DFT results

With r2SCAN, we obtain for CuMg2Mn3O8 (No. 12) a largest atomic magnetic moment of 3.23 μB, a magnetic polarization J of 0.00 T and a FM stabilisation energy against the most favourable competing order of -1 meV per magnetic atom.

With r²SCAN+rVV10, we obtain for Cs3Au3As2 (No. 166) an average volume per atom of 32.3 A^3/atom.

With r2SCAN, we obtain for MnCoAs (Pnma) a degree of spin polarisation of a current flowing in the best direction of 0.0 %, a maximum altermagnetic spin splitting of 0.00 eV, an average altermagnetic spin splitting of 0.000 eV and an energy of the lowest non-altermagnetic order relative to the lowest altermagnetic order of -31.3 meV per magnetic atom.

With PBE against the same structure, we obtain for HoSeF (P4/nmm) (compare: structure) a PBE energy relative to the lower-energy structure reported in the trial of 39 meV atom⁻¹.

With r2SCAN, we obtain for Fe2AlB2 MAB phase a density of 5.88 g/cm^3, a formation energy with respect to competing phases of -62 meV atom⁻¹, a cohesive energy Ec of 5.37 eV per atom and a total DOS at the Fermi energy of 0.13 per eV per atom.

Calculations on MgCr3HfN5 (Cm) with r2SCAN yield a density of 7.31 g/cm^3, a formation energy with respect to competing phases of 19 meV atom⁻¹ and a cohesive energy Ec of 5.42 eV per atom.

With r²SCAN+U+rVV10, we obtain for CrVO3(OH) (Pm) a density of 4.55 g/cm^3.

With r2SCAN, we obtain for BaAl2Si2 (No. 164) a magnetic moment per atom of 0.00 μB per atom.

With r2SCAN, we obtain for CoPd2Se4 (No. 12) (remark: the magnetic order is undecided) a magnetic moment per atom of 0.12 μB per atom.

With HSE06, on r²SCAN's cells, we obtain for CaSe (No. 194) a HSE06 hydrostatic gap deformation potential ∂Eg/∂ln V of 1.86 eV and a dE_g/dP (HSE06) of -36.2 meV per GPa.

With the Bethe-Salpeter equation (on r²SCAN's bands), we obtain for Mg2PtO4 (No. 65) (gap: HSE06) an Eb^BSE (lowest singlet exciton) of 1.152 eV, an energy offset ΔE of the lowest optically bright exciton from the lowest singlet state of 1070 meV, a total oscillator strength of the lowest bright exciton of 0.33 per nm³, a first bright exciton's oscillator strength in its most strongly absorbed polarisation of 1.0 per nm³ and a singlet–triplet energy gap ΔEST of 395.5 meV.

With r2SCAN, we obtain for PNH3Cl3 (Cm) an average volume per atom of 19.0 A^3/atom.

With r²SCAN+rVV10, we obtain for Cs2PtPo2 (No. 36) a formation energy per atom of -0.78 eV per atom.

Calculations on Sr2CeO4 (No. 55) with r2SCAN yield an average volume per atom of 16.3 A^3/atom.

With r2SCAN, we obtain for Rb3GdF6 (No. 87) a density of 4.12 g/cm^3 and a cohesive energy Ec of 4.65 eV per atom.

With r2SCAN, we obtain for Cs2PdBiAs (No. 11) a formation energy per atom of -0.56 eV per atom.

Calculations on Ca2IrAu (P4/mmm) with r2SCAN yield a density of 9.11 g/cm^3, a formation energy with respect to competing phases of 142 meV atom⁻¹, a cohesive energy Ec of 4.21 eV per atom and a total DOS at the Fermi energy of 0.25 per eV per atom.

With PBE, we obtain for Re2MnB2 (No. 127) an average volume per atom of 10.2 A^3/atom.

Calculations on Mn3Rh4Ge (No. 139) with r2SCAN yield an average volume per atom of 13.8 A^3/atom.

With r2SCAN, we obtain for Zr2AlN MAX phase an average volume per atom of 16.4 A^3/atom.

With r²SCAN+U, we obtain for Zn2Ni3F15 (No. 1) a density of 4.43 g/cm^3 and a formation energy with respect to competing phases of 42 meV atom⁻¹.

Calculations on LaTcRh2Ga2 (No. 65) with r2SCAN yield a magnetic moment per atom of 0.23 μB per atom.

With PBE, we obtain for AgAu2InI6 (No. 82) a density of 3.82 g/cm^3, a formation energy with respect to competing phases of 38 meV atom⁻¹ and a cohesive energy Ec of 2.14 eV per atom.

Calculations on Sc2TiPt5 (No. 123) with PBE yield a formation energy per atom of -1.03 eV per atom.